Calculated properties

| compound | case | theory | remark | C_Q (e²qQ/h) of ¹⁷O [MHz] |
|---|---|---|---|---|
| amorphous form of InGaZnO$_4$ | O atom (bonded to 1 In, 1 Ga and 1 Zn; 3.24 Å from the defect) at interstitial H (charge -1; as a hydroxyl; nearest metals Zn at 2.5 Å, Ga at 2.6 Å, Ga at 2.6 Å, Zn at 2.7 Å and In at 3.0 Å) | HSE06 on r²SCAN geometries | such values missed their lab check; a learned potential made the glass; it may ionize in a larger cell; metals trap two of the electrons, and in HSE06 such forms are almost never as stable as charge +1; includes a lasting rearrangement of the glass | -3.60 |